Computed values

DFT (PBE) predicts that a freestanding sheet of WMoS₄ (+1% biaxial strain in its plane) has a strain energy of 2.694 meV atom⁻¹ and an avg. in-plane σ_2D (tension > 0) of 1.617 N/m.

DFT (PBE) gives CaZrIr₆Si₄ (P6/mmm) (at 3 GPa) an a of 5.471 Å, a lattice parameter c of 7.391 Å, a mass per unit volume of 12.11 g cm⁻³, a mean nearest-neighbor separation of 2.540 Å, a shortest Si nearest-neighbour distance of 2.407 Å and a maximum first-shell bond length around silicon of 2.454 Å.

PET-OMat-S (machine-learned potential) gives PdCo₇Si₄ (Pmm2) (remark: without LO-TO splitting) a maximum zone-center phonon frequency (no LO-TO splitting) of 439 1/cm.

PBE+D3(BJ) gives wurtzite ZnSe (P6₃mc) a static k value of 9.9. Experimentally, ZnSe (zincblende, F-43m) has a static permittivity of 9.2.

PBE+U gives Eu₂AgGa₁₀Si₂ (P4/nbm) an a of 6.316 Å and a lattice parameter c of 15.41 Å.

vdW-DF2 gives GeSnO₂ (P4mm) a theoretical band gap of 1.59 eV.

DFT (PBEsol) predicts that Fe₂Si (P6₃/mmc) has a density of states N(E) averaged over approximately E_F ± 0.2 eV of 0.986 states/eV per atom, an electron spin polarization in an energy window around E_F of -38.25 % and a highest spin moment of any atom of 2.027 Bohr magnetons.

DFT (PBEsol) predicts that berlinite (AlPO₄) (on the lattice of GaPO4) has a mean nearest-neighbor separation of 1.569 Å and an Al-site bond length averaged over the 4 nearest neighbours of 1.746 Å.